First-principles data

formula	space group	system	theory	density of states within about 0.2 eV of the Fermi level [states/eV per atom]
SnAsTe3	No. 160	isolated sheet, 3 layers	rVV10	0.563
SrInP	No. 62	(100) facet, 7.4 Å film	r2SCAN meta-GGA	0.363